Calculated properties

Calculations on monoclinic Nb9Te17Se [Cm] with SCAN+rVV10 yield a density of states within about 0.4 eV of the Fermi energy of 0.426 states/eV per atom.
Calculations on a V_Ni⁰ center (8-fold site) in hexagonal intermetallic Ni2Zn3Sn2 [P6_3/mmc] (42-atom simulation cell) with HSE06 yield a density of states within about 0.4 eV of the Fermi energy of 0.230 states/eV per atom.
With WC, we obtain for a Ga_Ge center (next to 6 Hf and 3 Pd) in trigonal hafnium palladium germanide HfPdGe [P31m] (1 in every 9 substituted) a density of states within about 0.4 eV of the Fermi energy of 0.460 states/eV per atom.
With PBEsol, we obtain for tetragonal intermetallic FeNi4Pt4 [I4/mmm] a density of states within about 0.4 eV of the Fermi energy of 1.081 states/eV per atom, a near-E_F spin polarization of -25.34 %, a largest atomic spin magnetic moment of 2.964 Bohr magnetons and an energy relative to the composition-weighted average of Fe5Pt4 and Ni5Pt4 in their I4/mmm forms of -63.22 meV atom⁻¹.
Calculations on an O_i⁰ center in cubic strontium gold antimonide SrAu4Sb [F-43m] (24-atom simulation cell) with LAK yield a density of states within about 0.4 eV of the Fermi energy of 0.273 states/eV per atom.
With HSE03, we obtain for a Cu_Co center in hexagonal intermetallic Mo2Rh3Co3 [P-6m2] (1 in every 9 substituted) a density of states within about 0.4 eV of the Fermi energy of 0.514 states/eV per atom, a near-E_F spin polarization of -0.61 %, a net μ_spin per cell of 13.78 Bohr magnetons and a largest atomic spin magnetic moment of 2.060 Bohr magnetons.
Calculations on a Ga_Co center in trigonal cobalt aluminum silicide Co2AlSi2 [P-3m1] (1 in every 12 substituted) with BLYP yield a density of states within about 0.4 eV of the Fermi energy of 0.245 states/eV per atom.
With r2SCAN+SOC, we obtain for an In_Ta center in L12 TaRh3 (1 in every 8 substituted) a density of states within about 0.4 eV of the Fermi energy of 0.628 states/eV per atom.
With r2SCAN+rVV10, we obtain for an Al_Co center in orthorhombic CoNi3Ge2Si2 [Amm2] (1 in every 4 substituted) a density of states within about 0.4 eV of the Fermi energy of 0.307 states/eV per atom.
With r2SCAN, we obtain for a V_Co⁰ center in orthorhombic intermetallic TiCoAl4 [Amm2] (36-atom simulation cell) a density of states within about 0.4 eV of the Fermi energy of 0.528 states/eV per atom.
Calculations on a C_N center (site 4 of 6) in trigonal hafnium zirconium molybdenum nitride HfZr4MoN6 [P3m1] (1 in every 24 substituted) with vdW-DF2 yield a density of states within about 0.4 eV of the Fermi energy of 0.428 states/eV per atom.
Calculations on a V_Pd⁰ center (site 1 of 3) in tetragonal lanthanum palladium aluminum silicide La2Pd4Al3Si [P-4m2] (30-atom simulation cell) with HSE06 yield a density of states within about 0.4 eV of the Fermi energy of 0.463 states/eV per atom.
With r2SCAN, we obtain for a V_Sn⁰ center (site 2 of 4) in trigonal Sn4Ge11Si [P3m1] (48-atom simulation cell) a density of states within about 0.4 eV of the Fermi energy of 0.142 states/eV per atom.
Calculations on Cu6Zn6In [C2/m] with LDA yield a density of states within about 0.4 eV of the Fermi energy of 0.214 states/eV per atom.
With HSE06, we obtain for rhombohedral intermetallic RhPd4 [R-3m] a density of states within about 0.4 eV of the Fermi energy of 1.160 states/eV per atom.
Calculations on In substituting for Sn (site 1 of 2) in Cd3Sn4HgTe8 [C2/m] (1 in 8) with TM yield a density of states within about 0.4 eV of the Fermi energy of 0.298 states/eV per atom.
Calculations on Cd substituting for Co in Co [Fm-3m] (1 in 27) with LDA yield a density of states within about 0.4 eV of the Fermi energy of 1.214 states/eV per atom, a near-E_F spin polarization of -56.78 %, a net μ_spin per cell of 41.26 Bohr magnetons and a largest atomic spin magnetic moment of 1.646 Bohr magnetons.
With PBEsol, we obtain for a Pt_i⁰ center in trigonal intermetallic Pt2NiCuAl6 [P3m1] (30-atom simulation cell) a density of states within about 0.4 eV of the Fermi energy of 0.216 states/eV per atom.
With HSE06, we obtain for tetragonal hafnium niobium vanadium carbide HfNb2VC4 [I4/mmm] a density of states within about 0.4 eV of the Fermi energy of 0.317 states/eV per atom.
With r2SCAN, we obtain for a Mo_Zr⁰ center (8-fold site) in tetragonal intermetallic Zr3MoRh2 [P4/mmm] (24-atom simulation cell) a density of states within about 0.4 eV of the Fermi energy of 0.826 states/eV per atom.
With LDA, we obtain for cubic copper antimonide Cu3Sb [Pm-3m] a density of states within about 0.4 eV of the Fermi energy of 0.286 states/eV per atom.
Calculations on ε-Co3N with PBEsol yield a density of states within about 0.4 eV of the Fermi energy of 1.242 states/eV per atom, a near-E_F spin polarization of -43.45 % and a largest atomic spin magnetic moment of 0.849 Bohr magnetons.
With PBEsol, we obtain for a V_W⁰ center in monoclinic lithium ytterbium tungsten oxide LiYbW2O8 [P2/c] (48-atom simulation cell) (remark: doubtful) a density of states within about 0.4 eV of the Fermi energy of 1.508 states/eV per atom.
With r2SCAN, we obtain for a Si_Pt center in B20 PtAl [P2_13] (6.25% Si-doped) a density of states within about 0.4 eV of the Fermi energy of 0.209 states/eV per atom.
With LDA, we obtain for layered perovskite Sr2RuO4 a density of states within about 0.4 eV of the Fermi energy of 0.471 states/eV per atom.
With r2SCAN, we obtain for a Rh_Au⁰ center (14-fold site) in rhombohedral intermetallic Ca4RhAu3 [R-3m] (32-atom simulation cell) a density of states within about 0.4 eV of the Fermi energy of 0.428 states/eV per atom.
Calculations on rhombohedral intermetallic Nb3W3PtAl [R3] with PBEsol yield a density of states within about 0.4 eV of the Fermi energy of 1.027 states/eV per atom and an energy relative to the composition-weighted average of W6PtAl and Nb6PtAl in their Pm-3 forms of 30.13 meV atom⁻¹.
Calculations on a N_C center (site 3 of 5) in monoclinic Si6C5Ge [Pm] (1 in every 10 substituted) with HSE06 yield a density of states within about 0.4 eV of the Fermi energy of 0.101 states/eV per atom.
Calculations on Rh substituting for Fe in hcp Fe [P63/mmc] (1 in 36) with r2SCAN yield a density of states within about 0.4 eV of the Fermi energy of 1.016 states/eV per atom, a near-E_F spin polarization of -66.44 % and a largest atomic spin magnetic moment of 2.640 Bohr magnetons.
With HSE06, we obtain for a La_Ba center in rhombohedral intermetallic BaSrZn2 [R3m] (1 in every 7 substituted) a density of states within about 0.4 eV of the Fermi energy of 0.816 states/eV per atom.
With r2SCAN, we obtain for an Au_Cu center in tetragonal intermetallic Ir4CuAl5 [P4/mmm] (1 in every 4 substituted) a density of states within about 0.4 eV of the Fermi energy of 0.223 states/eV per atom.
Calculations on a Rh_Ga⁰ center (next to 4 Ga, 8 Rh and 2 Sc) in orthorhombic intermetallic ScRh4Ga3 [Pmmm] (32-atom simulation cell) with r2SCAN+SOC yield a density of states within about 0.4 eV of the Fermi energy of 0.378 states/eV per atom.